Computed values

compound	symmetry	case	theory	remark	result
cubic intermetallic RhIn₂	Fm-3m	-	DFT-r2SCAN	-	density ρ 8.710 g/cm³; ⟨d_NN⟩ 2.741 angstrom; lattice constant a 6.330 angstrom; average nearest-neighbor distance at the 4-coordinate In site 2.741 angstrom
cubic intermetallic MnCo	Pm-3m	uniaxial [001] strain of +1.5%	MEAM (force field)	-	mean atomic volume 11.4 Å³ per atom
BaCa4Bi2O2	Pmm2	-	DFT-PBEsol	-	bulk modulus B_0 50 GPa
trigonal intermetallic AuIn₂SnBi	P3m1	-	DFT-HSE06	doubtful: it includes the strain energy of another functional's geometry	formation energy -0.02 eV/atom